{"formula": "Ca-La-Ni compound CaLaNi2", "sg": "Amm2", "xc": "DFT-r2SCAN", "Ca 3d partial density of states at the Fermi level per eV per Ca atom": 0.29, "La 5d partial density of states at the Fermi level per eV per La atom": 0.83, "La 4f partial density of states at the Fermi level per eV per La atom": 0.077, "Ni 3d partial density of states at the Fermi level per eV per Ni atom": 0.45}
{"formula": "MoNi2Pt", "sg": "Pnma", "xc": "DFT-r2SCAN", "Mo 4d partial density of states at the Fermi level per eV per Mo atom": 1.16, "Ni 3d partial density of states at the Fermi level per eV per Ni atom": 0.59, "Pt 5d partial density of states at the Fermi level per eV per Pt atom": 0.39}
{"formula": "Sr-Cu-Zn compound SrCu3Zn2", "sg": "Cmcm", "xc": "DFT-r2SCAN", "Sr 4d partial density of states at the Fermi level per eV per Sr atom": 0.72, "Cu 3d partial density of states at the Fermi level per eV per Cu atom": 0.084, "Zn 3d partial density of states at the Fermi level per eV per Zn atom": 0.010}
{"formula": "LaYPt4Ge4 (lanthanum yttrium platinum germanide)", "sg": "P4mm", "xc": "DFT-r2SCAN", "La 5d partial density of states at the Fermi level per eV per La atom": 0.69, "La 4f partial density of states at the Fermi level per eV per La atom": 0.10, "Y 4d partial density of states at the Fermi level per eV per Y atom": 0.71, "Pt 5d partial density of states at the Fermi level per eV per Pt atom": 0.36, "Ge 4s partial density of states at the Fermi level per eV per Ge atom": 0.075, "Ge 4p partial density of states at the Fermi level per eV per Ge atom": 0.36}
{"formula": "Ca-Pt-Sn-Bi compound Ca2Pt4Sn3Bi", "sg": "P-4m2", "xc": "DFT-r2SCAN", "Ca 3d partial density of states at the Fermi level per eV per Ca atom": 0.32, "Pt 5d partial density of states at the Fermi level per eV per Pt atom": 0.29, "Sn 5s partial density of states at the Fermi level per eV per Sn atom": 0.074, "Sn 5p partial density of states at the Fermi level per eV per Sn atom": 0.50, "Bi 6s partial density of states at the Fermi level per eV per Bi atom": 0.079, "Bi 6p partial density of states at the Fermi level per eV per Bi atom": 0.28}
{"formula": "Sr-Al compound SrAl3", "sg": "Pmmn", "xc": "DFT-r2SCAN", "Sr 4d partial density of states at the Fermi level per eV per Sr atom": 0.39, "Al 3p partial density of states at the Fermi level per eV per Al atom": 0.24}
{"formula": "SrRh2Ga2", "sg": "P4/nmm", "xc": "DFT-r2SCAN", "Sr 4d partial density of states at the Fermi level per eV per Sr atom": 0.23, "Rh 4d partial density of states at the Fermi level per eV per Rh atom": 0.35, "Ga 4s partial density of states at the Fermi level per eV per Ga atom": 0.055, "Ga 4p partial density of states at the Fermi level per eV per Ga atom": 0.36}
{"formula": "NdRhGe2 (neodymium rhodium germanide)", "sg": "Cmcm", "xc": "DFT-r2SCAN", "Nd 5d partial density of states at the Fermi level per eV per Nd atom": 0.60, "Rh 4d partial density of states at the Fermi level per eV per Rh atom": 0.40, "Ge 4s partial density of states at the Fermi level per eV per Ge atom": 0.048, "Ge 4p partial density of states at the Fermi level per eV per Ge atom": 0.30}